* OH-terminated α-cristobalite SiO2(101) with 4.9 single Si-OH groups per nm², band of the bend of OH bonded to Si (mixed with the Si-O stretch of OH bonded to Si; motion of the slab's own bonds; the 3rd highest in wavenumber of 3 such; one mode per cell) at the reacting site before the step Mg-O-H* + HfCl4 → Mg-O-HfCl3* + HCl (earlier: MgCp2 binds at O-H and loses Cp as CpH, then H2O replaces the grafted group's Cp with OH, releasing CpH), 1.6 nm² surface cell: r2SCAN+rVV10 (remark: such values missed their lab check in r2SCAN+rVV10; other bonds also changed, which the equation doesn't show) harmonic wavenumber 951 cm-1
* wurtzite GaN, nearest-neighbor S(N)–B(Ga) pair, charge +1, Cs symmetry, local vibrational mode: the 3rd highest of 8: RPBE at r2SCAN's lattice (remark: may lie within the host's longitudinal optical band) harmonic wavenumber 740 cm-1
* Ir(111), with a quarter layer of O in fcc hollows (2×2), band of the antisymmetric C-H stretch of CH3 bonded to Pt (6 modes per cell) at the reacting site after the step Pt(MeCp)Me3 → C9H15Pt* + H* (Pt(MeCp)Me3 dissociates at a C-H bond of the ring's methyl), 1.0 nm² surface cell: r2SCAN+rVV10 (remark: such values missed their lab check in r2SCAN+rVV10; the product may have lower forms) harmonic wavenumber (intensity-weighted mean) 3112 cm-1, anharmonic wavenumber (Morse estimate) 2982 cm-1, harmonic wavenumber with D in place of H 2307 cm-1
* hydroxylated α-Al2O3(0001), with 15.3 bridging OH per nm², band of the C-C stretch of CH bonded to two C (mixed with the bend of CH bonded to two C; the highest in wavenumber of 3 such; 2 modes per cell) at the reacting site after the step O-H* + SiPh(OMe)3 → O-SiPh(OMe)2* + MeOH, 1.4 nm² cell: DFT-PBEsol (remark: such values missed their lab check in r2SCAN+rVV10; the product may have lower forms) harmonic wavenumber (intensity-weighted mean) 1590 cm-1
* Ge(100)-(2×1) surface made up of H–Ge–Ge–SH dimers with all SH groups on one side of the row, band of the Hf-S stretch of S bonded to Ge and Hf (mixed with the Ge-S stretch of S bonded to Ge and Hf; one mode per cell) at the reacting site after the step S-H* + HfCl4 → S-HfCl3* + HCl, 1.3 nm² surface cell: r2SCAN+rVV10 (remark: the product may have lower forms) harmonic wavenumber 361 cm-1, harmonic wavenumber with D in place of H 359 cm-1
* β-Si3N4(0001) with 6.0 NH2/nm² and 6.0 NH/nm², band of the rock of NH2 bonded to Hf (one mode per cell) at the reacting site before the step N-H* + N-Hf(NH2)3* → (N)2Hf(NH2)2* + NH3 (earlier: HfCl4 binds at N-H and loses Cl as HCl, then NH3 replaces the grafted group's Cl with NH2, releasing HCl (three times)), 1.5 nm² surface cell: rev-vdW-DF2 (remark: such values missed their lab check in r2SCAN+rVV10; less sure, as it couples to atoms that were held) harmonic wavenumber 620 cm-1